Computed values

When a Ga atom (neighbours O at 1.87, 1.88, 1.93, 1.98 and 2.02 Å; nearest metal Ga at 2.82 Å; 2.64 Å from the defect) at interstitial H (charge +1; as a hydroxyl; nearest metals Ga at 2.5 Å, Ga at 2.6 Å, Ga at 2.9 Å, Ga at 3.0 Å and Ga at 3.3 Å) in amorphous Ga2O3 is calculated with r2SCAN ΔSCF (remark: not checked against measurements; a learned potential made the glass; without the cell's charged background, about 0.2 eV higher per unit of positive charge), the core-level Ga 2p binding-energy shift (relative to its element's mean in the defect-free film) is 0.37 eV.

We ran HSE06 ΔSCF on r2SCAN geometries on a Ga atom (neighbours O at 1.88, 1.89, 2.08 and 2.22 Å; H at 1.54 Å; nearest metal Zn at 2.90 Å; 1.54 Å from the defect) at interstitial H (charge -1; as H on metal; nearest metals Ga at 1.5 Å, Zn at 2.3 Å, Ga at 2.5 Å, Ga at 2.9 Å and Zn at 3.0 Å) in a-InGaZnO<sub>4</sub> (remark: not checked against measurements; a learned potential made the glass; the structure isn't a minimum in HSE06; usually not the lowest form at this charge; without the cell's charged background, about 0.2 eV higher per unit of positive charge) and found that its core-level Ga 2p binding-energy shift (relative to its element's mean in the defect-free film) is -0.23 eV.